DFT results

At the PBE+U level, CoIO<sub>4</sub> (Pnma, No. 62) shows a net magnetic moment of 0.00 μB per atom.

According to MACE-MPA-0 (machine-learned potential), MnNi6Pt (P4/mmm) has a lowest optical phonon at the zone centre (negative if imaginary) of 114.6 cm⁻¹.

At the DFT-PBE level, cubic columbium carbide shows a lattice constant a of 4.483 Å, a density of 7.735 g/cm³ and a mean distance to the nearest neighbour of 2.241 Å. Experiment gives it a = 4.47 Å (face centered cubic) and a density of 7780 kg/m³ (298 K).

At the PET-MAD-S 1.6 (machine-learned potential) level, Zn2MgWO6 (I4/m) shows a lowest optical phonon at the zone centre (negative if imaginary) of -289.0 cm⁻¹.

According to DFT (LDA), O<sub>2</sub>SnZn (P4mm, No. 99) (remark: doubtful) has a hole mass (harmonic mean over directions) of 1.080 m_e.

At the DFT-r2SCAN level, FeB<sub>4</sub> (iron tetraboride) (Pnnm, No. 58) (pressurized to 10 GPa) shows a density of states within about 0.2 eV of the Fermi level of 0.296 states/eV per atom.

At the DFT-PBEsol level, ordered In<sub>0.5</sub>Al<sub>0.5</sub>Sb (Cm, No. 8) (uniaxial strain ∥ [001]: +2%) shows a mean electron effective mass of 0.04 electron masses.

According to DFT-PBE, CdSeSnTe (Pmm2, No. 25) has a lowest optical phonon at the zone centre (negative if imaginary) of 27.76 cm⁻¹.

According to DFT-PBEsol, Al2PAs (R3m) (+4.5% biaxial strain in the (0001) plane, other dimensions held) has a mean distance to the nearest neighbour of 2.446 Å, a shortest distance from Al to its first shell of neighbours of 2.403 Å and a longest distance from Al to its first shell of neighbours of 2.515 Å.

At the DFT-PBE level, RbOH (rubidium hydroxide) (Cmcm, No. 63) (applied [010]–[001] shear of +3%) shows a theoretical smallest direct gap of 2.909 eV.

According to MACE-MPA-0+D3(BJ) (machine-learned potential), PbSiAs2 (R3m) (-0.75% biaxial strain in the (0001) plane) has a volume of 26.9 Å³ per atom.

According to DFT (LDA), Sr2IrO4 (I4/mmm) (at 1.5 GPa) has a density of states within about 0.2 eV of the Fermi level of 0.482 states/eV per atom.